Crystal; Space group; Theory; Result
Ta3Si2; P4/mbm, no. 127; r²SCAN+rVV10; formation enthalpy -0.62 eV/atom
CdAsP; I212121, no. 24; r²SCAN+rVV10; incompressibility 51 GPa